Computed values

## SnBiTe<sub>3</sub> (P2<sub>1</sub>/m)
r2SCAN+rVV10 results
enthalpy of formation: -0.23 eV per atom

## Hg<sub>2</sub>Zn<sub>2</sub>S<sub>3</sub>Te (P4mm)
r2SCAN-L results
remark: doubtful: it includes the strain energy of another functional's geometry
enthalpy of formation: -0.25 eV per atom

## Fe<sub>4</sub>Al<sub>3</sub>Ge (P4/mmm)
PET-OMat-S (machine-learned potential) results
enthalpy of formation: -0.26 eV per atom

## H<sub>8</sub>P<sub>2</sub>ClF (F-43m)
LDA results
remark: doubtful: it includes the strain energy of another functional's geometry
enthalpy of formation: -0.44 eV per atom

## Bi<sub>2</sub>Si<sub>3</sub>O<sub>9</sub> (P6<sub>3</sub>/m)
SCAN results
remark: doubtful: it includes the strain energy of another functional's geometry
enthalpy of formation: -2.44 eV per atom

## Zr<sub>3</sub>Ni<sub>4</sub>Zn<sub>2</sub> (C2/m)
vdW-DF2 results
remark: doubtful: it includes the strain energy of another functional's geometry
enthalpy of formation: -0.35 eV per atom

## In<sub>4</sub>AlAsSb<sub>4</sub> (R3m)
HSE06 results
enthalpy of formation: -0.23 eV per atom

## ordered Zr<sub>0.75</sub>Ti<sub>0.25</sub>Pd<sub>3</sub> (P-3m1)
PBEsol results
enthalpy of formation: -0.81 eV per atom

## TiGeO<sub>4</sub> (I-4)
vdW-DF2 results
enthalpy of formation: -2.49 eV per atom

## Zr<sub>10</sub>CrW (P-1)
PET-OMat-S (machine-learned potential) results
enthalpy of formation: 0.09 eV per atom

## LuCuO3 (Pm-3m)
SevenNet-0 (machine-learned potential) results
enthalpy of formation: -1.72 eV per atom

## XeF<sub>2</sub> (I4/mmm)
LDA results
enthalpy of formation: -0.83 eV per atom
measured: formation enthalpy = -163 kJ/mol (solid, 298 K)

## Hf<sub>3</sub>NbC<sub>2</sub>N<sub>2</sub> (R-3m)
PET-OMat-S (machine-learned potential) results
enthalpy of formation: -1.33 eV per atom

## V<sub>2</sub>MoPb (Ama2)
r2SCAN results
enthalpy of formation: 0.19 eV per atom

## Hf<sub>2</sub>Nb<sub>2</sub>C<sub>3</sub> (C2/m)
r2SCAN results
enthalpy of formation: -0.93 eV per atom

## Pt4PdNi (Cmmm)
MACE-MPA-0 (machine-learned potential) results
enthalpy of formation: 0.02 eV per atom

## CoFe (P-3m1)
PBEsol results
remark: not the ground state
enthalpy of formation: 0.04 eV per atom

## Mo4GaGeC2 (P-6m2)
PBEsol results
enthalpy of formation: -0.19 eV per atom

## Mg3In2Si3 (Immm)
rSCAN results
remark: doubtful: it includes the strain energy of another functional's geometry
enthalpy of formation: 0.10 eV per atom

## Fe<sub>2</sub>PtAlC (P4/mmm)
MS-PBEl results
remark: doubtful: the cell isn't fully relaxed
enthalpy of formation: -0.08 eV per atom

## ZrSn<sub>2</sub>Te<sub>6</sub> (P-31c)
r2SCAN+rVV10 results
remark: doubtful: it includes the strain energy of another functional's geometry
enthalpy of formation: -0.39 eV per atom

## RePt<sub>3</sub> (P6<sub>3</sub>/mmc)
r2SCAN results
enthalpy of formation: 0.04 eV per atom

## HgIn<sub>2</sub>PbI<sub>3</sub>Cl (P-1), P1 order with 47% unlike pairs
MACE-MPA-0 (machine-learned potential) results
enthalpy of formation: -0.68 eV per atom

## BaCu<sub>2</sub>P<sub>2</sub> (I4/mmm)
SOGGA results
enthalpy of formation: -0.58 eV per atom

## Cu<sub>7</sub>PtIn (Imm2)
PBEsol results
enthalpy of formation: -0.07 eV per atom

## Ru<sub>3</sub>Ag<sub>2</sub>Co<sub>2</sub> (C2/m)
r2SCAN results
remark: doubtful: it includes the strain energy of another functional's geometry
enthalpy of formation: 0.42 eV per atom

## FeCo<sub>4</sub>Pt<sub>6</sub>Mn (Pmm2)
r2SCAN results
remark: doubtful: it includes the strain energy of another functional's geometry
enthalpy of formation: -0.26 eV per atom

## MnAlSbS (R3m)
r2SCAN results
remark: not the ground state
enthalpy of formation: -0.62 eV per atom

## Sn<sub>5</sub>Se<sub>6</sub> (R-3m)
vdW-DF2 results
enthalpy of formation: -0.42 eV per atom

## Hg<sub>2</sub>Zn<sub>6</sub>S<sub>7</sub>Se (P3m1)
TPSS results
remark: doubtful: it includes the strain energy of another functional's geometry
enthalpy of formation: -0.57 eV per atom

## Hf<sub>5</sub>Ni<sub>3</sub> (P4/mmm)
r2SCAN results
enthalpy of formation: -0.33 eV per atom

## Pt<sub>8</sub>Ag (I4/mmm)
LDA results
remark: doubtful: it includes the strain energy of another functional's geometry
enthalpy of formation: 0.06 eV per atom